DFT results

rhombohedral Ti4Ru in R-3m, no. 166, (11-20) face, 6.6 Å film by DFT-PBEsol => electronic density of states near the Fermi level (within about 0.2 eV) 1.544 states/eV per atom